Computed values

We ran DFT (LDA) on Zr2S3Te (P3m1, trigonal) (ε_biax = -0.5% in the (0001) plane) and found that its density of states within about 0.2 eV of the Fermi energy is 0.249 states/eV per atom.
We ran hybrid DFT (HSE06) on Ca2Ag3 (Immm, orthorhombic) and found that its density of states within about 0.2 eV of the Fermi energy is 0.422 states/eV per atom.
When LaZr2Ir2 (I4/mmm, tetragonal) is calculated with WC, the density of states within about 0.2 eV of the Fermi energy is 0.732 states/eV per atom.
We ran hybrid DFT (HSE06) on Hf2PdCu2 (I4/mmm, tetragonal) and found that its density of states within about 0.2 eV of the Fermi energy is 0.699 states/eV per atom.
We ran DFT (PBEsol) on SrScSb (P4/nmm, tetragonal) and found that its density of states within about 0.2 eV of the Fermi energy is 1.320 states/eV per atom, its G_VRH is 26.80 GPa, its VRH Young's modulus is 66.49 GPa, its c11 is 79.67 GPa, its c12 is 30.31 GPa and its c13 is 25.76 GPa.
We ran hybrid DFT (HSE06) on Sr2FeAgO6 (R-3, rhombohedral) (remark: doubtful: the cells may be in different spin or electronic states, so their differences needn't come from the stated change) and found that its density of states within about 0.2 eV of the Fermi energy is 0.175 states/eV per atom and its DOS spin polarization near EF is -8.16 %.
When Al5N4P (Imm2, orthorhombic) is calculated with DFT (r2SCAN), the density of states within about 0.2 eV of the Fermi energy is 0.039 states/eV per atom.
When MnP-type nickel monosilicide (Pnma, orthorhombic) is calculated with r2SCAN+rVV10, the density of states within about 0.2 eV of the Fermi energy is 0.231 states/eV per atom.
When ε-Ag3Sn (Pmmn) is calculated with DFT (r2SCAN), the density of states within about 0.2 eV of the Fermi energy is 0.270 states/eV per atom.
When platinum ditelluride (P-3m1, trigonal) (shear strain of +0.75% between the [1-100] and [11-20] directions) is calculated with DFT (PBEsol), the density of states within about 0.2 eV of the Fermi energy is 0.418 states/eV per atom, the mean Fermi speed is 5.802 10⁵ m/s, the strain energy is 0.246 meV/atom and the τ_shear is 0.422 GPa.
We ran HSE06+D3(BJ) on Hf2PSe2 (R-3m, rhombohedral) and found that its density of states within about 0.2 eV of the Fermi energy is 0.239 states/eV per atom.
When CaScSb (I4/mmm, tetragonal) is calculated with DFT (r2SCAN), the density of states within about 0.2 eV of the Fermi energy is 1.029 states/eV per atom, the G_VRH is 31.79 GPa, the VRH Young's modulus is 79.32 GPa, the c11 is 91.83 GPa, the c12 is 31.42 GPa and the c13 is 29.06 GPa.
We ran vdW-DF3-opt2 on K5NCl2 (R-3m) and found that its density of states within about 0.2 eV of the Fermi energy is 0.493 states/eV per atom.
We ran DFT (LDA) on V4InSiC2 (P-6m2) and found that its density of states within about 0.2 eV of the Fermi energy is 0.621 states/eV per atom.
We ran BEEF-vdW on YRuSi (P4/nmm) and found that its density of states within about 0.2 eV of the Fermi energy is 0.674 states/eV per atom.
When RuO2 (P42/mnm) (+3.6% shear strain between [110] and [001]) is calculated with hybrid DFT (HSE06), the density of states within about 0.2 eV of the Fermi energy is 0.194 states/eV per atom.
We ran DFT (PBEsol) on BaSrCaFeO5 (Imm2, orthorhombic) and found that its density of states within about 0.2 eV of the Fermi energy is 0.410 states/eV per atom, its DOS spin polarization near EF is -88.62 % and its largest atomic spin magnetic moment is 2.248 μ_B.
We ran rMS-RPBEl on In4PSb3 (R3m, rhombohedral) and found that its density of states within about 0.2 eV of the Fermi energy is 0.043 states/eV per atom.
When LaTaNi2Ge2 (P-3m1, trigonal) is calculated with LAK, the density of states within about 0.2 eV of the Fermi energy is 0.709 states/eV per atom.
We ran DFT (r2SCAN) on Ta2MoIr (P4/mmm, tetragonal) and found that its density of states within about 0.2 eV of the Fermi energy is 0.580 states/eV per atom and its mean Fermi speed is 4.946 10⁵ m/s.
When Lu3HfPd4 (Cm, monoclinic) (-0.8% uniaxial strain parallel to [001]) is calculated with r2SCAN+SOC, the density of states within about 0.2 eV of the Fermi energy is 0.528 states/eV per atom.
When Ga2InN2As (P3m1, trigonal) is calculated with r2SCAN+D3(BJ), the density of states within about 0.2 eV of the Fermi energy is 0.086 states/eV per atom.
When Ba4CuZn (P4/mmm) (on the lattice of Ba4AgZn) is calculated with DFT (r2SCAN), the density of states within about 0.2 eV of the Fermi energy is 1.105 states/eV per atom, the Drude plasma energy ħω_p averaged over directions is 3.080 eV, the basal-plane Drude plasma energy ħω_p is 3.188 eV, the c-axis unscreened plasma energy is 2.852 eV, the orientation-averaged ρλ product is 20.25 10⁻¹⁶ Ω m² and the (ρλ)_ab is 17.93 10⁻¹⁶ Ω m².
When RuPtP (F-43m, cubic) is calculated with MS0, the density of states within about 0.2 eV of the Fermi energy is 0.307 states/eV per atom and the mean Fermi speed is 9.404 10⁵ m/s.